Simulation summary

Task: estimate the r2SCAN+SOC result for tetragonal Fr2H2Pt (100) (#139) (4.4-Å-thick slab).
Answer: VBM depth below vacuum 2.14 eV

Q: What does OFR2 give for a neutral phosphorus vacancy (V(P)) in tetragonal BaGaPZn2 (#107) (calculated in a cell of 25 atoms)?
A: The DOS near EF (about ±0.4 eV) is 0.275 states/eV per atom.

Q: What does HSE06 give for a neutral La vacancy (site 2 of 2) in La3Y12Sc (P4/mmm) (32-atom cell, from the pure elements) (remark: doubtful: it includes the strain energy of another functional's geometry)?
A: The defect formation enthalpy ΔHf is 1.80 eV.

Task: estimate the HSE06 result for tin incorporated on the germanium sublattice (Sn(Ge)) in orthorhombic Ge2Sc5Te2 (#64) (1 in every 8 substituted).
Answer: DOS near EF (about ±0.4 eV) 0.635 states/eV per atom

Task: estimate the TM result for monoclinic BiLuO4 (#15).
Answer: harmonic average of the effective mass of holes over crystal directions 3.225 m_e

Q: What does r2SCAN give for monoclinic Lu3S4Te2Y (#5)?
A: The aggregate shear-wave velocity VS is 2.187 km/s and the Debye characteristic temperature from elastic data is 236.7 K.

Task: estimate the GAM result for orthorhombic NbPt (100) (#51) (6.9-Å-thick slab).
Answer: DOS near EF (about ±0.2 eV) 1.172 states/eV per atom

Q: What does PBEsol+DMFT give for triclinic ordered HfTa1.5Nb0.5C3 (#2)?
A: The maximum PM-phase persistent d-shell moment is 0.067 Bohr magnetons and the maximum instantaneous local moment of a d shell is 1.657 Bohr magnetons.

Q: What does PBEsol+DMFT give for cubic Ni2O4Si (#227)?
A: The maximum PM-phase persistent d-shell moment is 1.872 Bohr magnetons and the maximum instantaneous local moment of a d shell is 1.905 Bohr magnetons.

Task: estimate the PET-OMat-S (machine-learned potential) result for cubic GeIrMnRu (110) (#216) (4.2-Å-thick slab).
Answer: specific surface energy 1.71 J m⁻²

Q: What does PBEsol give for a slab cut parallel to the (010) plane of CoNi3Pt3 (with a thickness of about 7 Å, orientation given in the ordered crystal's own axes)?
A: The DOS near EF (about ±0.2 eV) is 1.423 states/eV per atom, the spin polarization near EF is -59.15 % and the maximum local spin moment is 1.987 Bohr magnetons.

Task: estimate the PBEsol result for a neutral vanadium vacancy (Vac(V)) in rhombohedral O3TiV (#155) (40-atom cell, chemical potentials of the pure elements) (remark: doubtful).
Answer: defect formation enthalpy ΔHf 1.75 eV